amorphous Si3N4 with 4.3 NH2 and 4.3 NH per nm², bis(ethylbenzene)molybdenum adsorbed on a full inhibitor layer of acetylacetone (enol) (bound by Hacac + NH2* → C5H7O2* + NH3; 3.4 per nm²), 1.16 nm² cell by transition-state theory on optB88-vdW//r2SCAN+rVV10 (remark: not checked against measurements; one patch of a glass that a learned potential made; the slab has a lower form; with estimated vibrations) -> E_a(molecular desorption, 250 °C) in the Arrhenius rate law 1.00 eV, base-10 logarithm of the rate constant for desorption of the intact molecule in s⁻¹ at 150 °C 6.5, base-10 logarithm of the rate constant for desorption of the intact molecule in s⁻¹ at 250 °C 8.8, base-10 logarithm of the rate constant for desorption of the intact molecule in s⁻¹ at 350 °C 10.4
clean (110) facet of Mo, MoOCl4 adsorbed on a full inhibitor layer of butanal (bound by butanal → C4H7O* + ½ H2; 5.9 per nm²), less one molecule per cell,, lateral cell area: 1.54 nm² by transition-state theory on r2SCAN+rVV10 (remark: not checked against measurements; it binds more strongly between the inhibitors; the adsorbed precursor is ionized, so this holds only at about one per cell; with estimated vibrations) -> E_a(molecular desorption, 400 °C) in the Arrhenius rate law 1.79 eV, log10 of the pre-exponential for desorption of the adsorbed molecule without reaction, in s⁻¹, at 400 °C 16.6, base-10 logarithm of the rate constant for desorption of the intact molecule in s⁻¹ at 250 °C -0.7, base-10 logarithm of the rate constant for desorption of the intact molecule in s⁻¹ at 400 °C 3.2, base-10 logarithm of the rate constant for desorption of the intact molecule in s⁻¹ at 550 °C 5.6
clean (110) facet of W, dicarbonyl(cyclopentadienyl)(ethyl)ruthenium adsorbed, lateral cell area: 1.13 nm² by transition-state theory on rev-vdW-DF2//r2SCAN+rVV10 (remark: this method missed its lab check on desorption) -> E_a(molecular desorption, 250 °C) in the Arrhenius rate law 3.94 eV, base-10 logarithm of the rate constant for desorption of the intact molecule in s⁻¹ at 150 °C -26.0, base-10 logarithm of the rate constant for desorption of the intact molecule in s⁻¹ at 250 °C -17.0, base-10 logarithm of the rate constant for desorption of the intact molecule in s⁻¹ at 350 °C -10.9, base-10 logarithm of the rate constant for desorption of the intact molecule in s⁻¹ at 450 °C -6.6
amorphous HfO₂ with 6.7 OH/nm², (cyclopentadienyl)tris(dimethylamido)hafnium adsorbed on a full inhibitor layer of butyl(dimethylamino)dimethylsilane (bound by SiMe2(nBu)(NMe2) + H* → SiC6H15* + C2H7N; 2.5 per nm²), lateral cell area: 1.19 nm² by transition-state theory on ωB97M-V//r2SCAN+rVV10 (remark: not checked against measurements; one patch of a glass that a learned potential made; with estimated vibrations) -> E_a(molecular desorption, 250 °C) in the Arrhenius rate law 0.77 eV, base-10 logarithm of the rate constant for desorption of the intact molecule in s⁻¹ at 150 °C 9.9, base-10 logarithm of the rate constant for desorption of the intact molecule in s⁻¹ at 250 °C 11.7, base-10 logarithm of the rate constant for desorption of the intact molecule in s⁻¹ at 350 °C 12.9
bare Cu(111), tricarbonyl(2,3-dimethylbutadiene)ruthenium adsorbed on a full inhibitor layer of acetylacetone (enol) (bound by Hacac → C5H7O2* + ½ H2; 2.7 per nm²), less one molecule per cell,, 1.48 nm² cell by transition-state theory on r2SCAN+rVV10 (remark: not checked against measurements; the inhibitors move aside, over an unknown barrier; with estimated vibrations) -> E_a(molecular desorption, 250 °C) in the Arrhenius rate law 0.92 eV, log10 of the pre-exponential for desorption of the adsorbed molecule without reaction, in s⁻¹, at 250 °C 18.4, base-10 logarithm of the rate constant for desorption of the intact molecule in s⁻¹ at 150 °C 7.4, base-10 logarithm of the rate constant for desorption of the intact molecule in s⁻¹ at 250 °C 9.6, base-10 logarithm of the rate constant for desorption of the intact molecule in s⁻¹ at 350 °C 11.0
TiN(111) terminated by a full O overlayer where the next N plane would sit, with one H per three O, HfI4 adsorbed, lateral cell area: 0.93 nm² by transition-state theory on rev-vdW-DF2//r2SCAN+rVV10 (remark: not checked against measurements) -> E_a(molecular desorption, 250 °C) in the Arrhenius rate law 1.12 eV, base-10 logarithm of the rate constant for desorption of the intact molecule in s⁻¹ at 150 °C 4.7, base-10 logarithm of the rate constant for desorption of the intact molecule in s⁻¹ at 250 °C 7.3, base-10 logarithm of the rate constant for desorption of the intact molecule in s⁻¹ at 350 °C 9.0, base-10 logarithm of the rate constant for desorption of the intact molecule in s⁻¹ at 450 °C 10.2
amorphous SiO₂ with 4.1 × 10¹⁴ F atoms/cm², butanethiol adsorbed, lateral cell area: 1.45 nm² by transition-state theory on HSE06-D3(BJ)//r2SCAN+rVV10 (remark: not checked against measurements; one patch of a glass that a learned potential made; the slab has a lower form) -> E_a(molecular desorption, 250 °C) in the Arrhenius rate law 0.61 eV, base-10 logarithm of the rate constant for desorption of the intact molecule in s⁻¹ at 150 °C 9.7, base-10 logarithm of the rate constant for desorption of the intact molecule in s⁻¹ at 250 °C 11.2, base-10 logarithm of the rate constant for desorption of the intact molecule in s⁻¹ at 350 °C 12.1, base-10 logarithm of the rate constant for desorption of the intact molecule in s⁻¹ at 450 °C 12.7
clean (111) facet of Pt, MoCl5 adsorbed on a full inhibitor layer of ethanol (bound by EtOH → C2H5O* + ½ H2; 4.2 per nm²), lateral cell area: 1.67 nm² by transition-state theory on r2SCAN+rVV10 (remark: not checked against measurements; the reference layer relaxed to a lower form; with estimated vibrations) -> E_a(molecular desorption, 400 °C) in the Arrhenius rate law 1.42 eV, log10 of the pre-exponential for desorption of the adsorbed molecule without reaction, in s⁻¹, at 400 °C 18.2, base-10 logarithm of the rate constant for desorption of the intact molecule in s⁻¹ at 250 °C 4.5, base-10 logarithm of the rate constant for desorption of the intact molecule in s⁻¹ at 400 °C 7.6, base-10 logarithm of the rate constant for desorption of the intact molecule in s⁻¹ at 550 °C 9.5
hydroxylated (1̄11) surface of monoclinic ZrO₂, with 4.5 bridging OH groups per nm², dicarbonyl(cyclopentadienyl)(ethyl)ruthenium adsorbed, lateral cell area: 1.33 nm² by transition-state theory on ωB97M-V//r2SCAN+rVV10 (remark: not checked against measurements) -> E_a(molecular desorption, 250 °C) in the Arrhenius rate law 0.84 eV, base-10 logarithm of the rate constant for desorption of the intact molecule in s⁻¹ at 150 °C 8.6, base-10 logarithm of the rate constant for desorption of the intact molecule in s⁻¹ at 250 °C 10.5, base-10 logarithm of the rate constant for desorption of the intact molecule in s⁻¹ at 350 °C 11.8, base-10 logarithm of the rate constant for desorption of the intact molecule in s⁻¹ at 450 °C 12.7
bare Ru(0001), MoO2Br2 adsorbed, 1.01 nm² cell by transition-state theory on rev-vdW-DF2//r2SCAN+rVV10 (remark: this method missed its lab check on desorption; the adsorbed molecule has a nearly broken bond) -> E_a(molecular desorption, 250 °C) in the Arrhenius rate law 3.57 eV, base-10 logarithm of the rate constant for desorption of the intact molecule in s⁻¹ at 150 °C -24.5, base-10 logarithm of the rate constant for desorption of the intact molecule in s⁻¹ at 250 °C -16.4, base-10 logarithm of the rate constant for desorption of the intact molecule in s⁻¹ at 350 °C -10.9, base-10 logarithm of the rate constant for desorption of the intact molecule in s⁻¹ at 450 °C -6.9
amorphous Al₂O₃ with 7.2 OH/nm², bis(ethylbenzene)molybdenum adsorbed on a full inhibitor layer of acetic acid (bound by AcOH + OH* → C2H3O2* + H2O; 5.4 per nm²), lateral cell area: 1.11 nm² by transition-state theory on optB88-vdW//r2SCAN+rVV10 (remark: not checked against measurements; one patch of a glass that a learned potential made; the reference layer relaxed to a lower form; the slab has a lower form; with estimated vibrations) -> E_a(molecular desorption, 250 °C) in the Arrhenius rate law 0.90 eV, base-10 logarithm of the rate constant for desorption of the intact molecule in s⁻¹ at 150 °C 7.7, base-10 logarithm of the rate constant for desorption of the intact molecule in s⁻¹ at 250 °C 9.8, base-10 logarithm of the rate constant for desorption of the intact molecule in s⁻¹ at 350 °C 11.2
amorphous TiO₂ with 4.1 OH/nm², bis(cyclopentadienyl)dihydridomolybdenum adsorbed, lateral cell area: 1.46 nm² by transition-state theory on HSE06-D3(BJ)//r2SCAN+rVV10 (remark: not checked against measurements; one patch of a glass that a learned potential made) -> E_a(molecular desorption, 250 °C) in the Arrhenius rate law 1.47 eV, base-10 logarithm of the rate constant for desorption of the intact molecule in s⁻¹ at 150 °C -0.3, base-10 logarithm of the rate constant for desorption of the intact molecule in s⁻¹ at 250 °C 3.1, base-10 logarithm of the rate constant for desorption of the intact molecule in s⁻¹ at 350 °C 5.4, base-10 logarithm of the rate constant for desorption of the intact molecule in s⁻¹ at 450 °C 7.0
clean (0001) facet of Co, MoCl5 adsorbed on a full inhibitor layer of bis(dimethylamino)dimethylsilane (bound by SiMe2(NMe2)2 → SiC6H17N2* + ½ H2; 0.7 per nm²), lateral cell area: 1.47 nm² by transition-state theory on r2SCAN+rVV10 (remark: not checked against measurements; the inhibitors move aside, over an unknown barrier; with estimated vibrations) -> E_a(molecular desorption, 400 °C) in the Arrhenius rate law 4.68 eV, log10 of the pre-exponential for desorption of the adsorbed molecule without reaction, in s⁻¹, at 400 °C 17.9, base-10 logarithm of the rate constant for desorption of the intact molecule in s⁻¹ at 250 °C -27.2, base-10 logarithm of the rate constant for desorption of the intact molecule in s⁻¹ at 400 °C -17.1, base-10 logarithm of the rate constant for desorption of the intact molecule in s⁻¹ at 550 °C -10.7
amorphous WO3 with 4.1 OH per nm² (a model of tungsten's native oxide), bis(acetylacetonato)dioxomolybdenum adsorbed, 1.46 nm² cell by transition-state theory on ωB97M-V//r2SCAN+rVV10 (remark: not checked against measurements; one patch of a glass that a learned potential made) -> E_a(molecular desorption, 250 °C) in the Arrhenius rate law 1.32 eV, base-10 logarithm of the rate constant for desorption of the intact molecule in s⁻¹ at 150 °C 3.9, base-10 logarithm of the rate constant for desorption of the intact molecule in s⁻¹ at 250 °C 7.0, base-10 logarithm of the rate constant for desorption of the intact molecule in s⁻¹ at 350 °C 9.0, base-10 logarithm of the rate constant for desorption of the intact molecule in s⁻¹ at 450 °C 10.4
AlN(0001) with 75% of the surface Al atoms bearing NH₂ and 25% bearing NH₃, HfI4 adsorbed, lateral cell area: 1.00 nm² by transition-state theory on rev-vdW-DF2//r2SCAN+rVV10 (remark: not checked against measurements; the polar slab has an unscreened field) -> E_a(molecular desorption, 250 °C) in the Arrhenius rate law 1.20 eV, base-10 logarithm of the rate constant for desorption of the intact molecule in s⁻¹ at 150 °C 5.1, base-10 logarithm of the rate constant for desorption of the intact molecule in s⁻¹ at 250 °C 7.8, base-10 logarithm of the rate constant for desorption of the intact molecule in s⁻¹ at 350 °C 9.7, base-10 logarithm of the rate constant for desorption of the intact molecule in s⁻¹ at 450 °C 11.0
clean Si₀.₅Ge₀.₅(100)-p(2×2) with buckled dimers, methylsilane adsorbed, lateral cell area: 1.22 nm² by transition-state theory on HSE06-D3(BJ)//r2SCAN+rVV10 (remark: not checked against measurements; one random arrangement of the alloy) -> E_a(molecular desorption, 250 °C) in the Arrhenius rate law 0.65 eV, base-10 logarithm of the rate constant for desorption of the intact molecule in s⁻¹ at 150 °C 7.9, base-10 logarithm of the rate constant for desorption of the intact molecule in s⁻¹ at 250 °C 9.4, base-10 logarithm of the rate constant for desorption of the intact molecule in s⁻¹ at 350 °C 10.4, base-10 logarithm of the rate constant for desorption of the intact molecule in s⁻¹ at 450 °C 11.1